Simulation summary

diamond-cubic Ge (Fd-3m), native Ge interstitial, at the measured lattice, charge +1, spin 1/2, about Cs symmetry, nucleus: Ge with 4 Ge at 2.41 to 2.55 Å, part of the defect and with the most spin
functional: r²SCAN on HSE06 geometries
remark: this charge is never the stable one; the isotropic part lacks core polarization
⁷³Ge Fermi contact hyperfine interaction: -71.7 MHz
anisotropic ⁷³Ge hyperfine coupling constant b (A∥ = a + 2b): -20.4 MHz

zinc-blende SiGe, interstitial B atom, an ordered alloy, charge 0, spin 1/2, about Cs symmetry, nucleus: Ge with 1 B at 1.98 Å and 2 Si at 2.32 Å, with the most spin
functional: DD-PBE0 on HSE06 geometries
remark: this charge is never the stable one; the isotropic part lacks core polarization
⁷³Ge Fermi contact hyperfine interaction: -55.0 MHz
anisotropic ⁷³Ge hyperfine coupling constant b (A∥ = a + 2b): -19.6 MHz

quartz-type GeO2, interstitial H atom, charge 0, spin 1/2, about C1 symmetry, nucleus: Ge with 4 O at 1.73 to 1.75 Å, 3.21 Å from the atom with the most spin
functional: PBEsol on HSE06 geometries
remark: this charge is never the stable one; the isotropic part lacks core polarization
⁷³Ge Fermi contact hyperfine interaction: -49.2 MHz
anisotropic ⁷³Ge hyperfine coupling constant b (A∥ = a + 2b): -0.85 MHz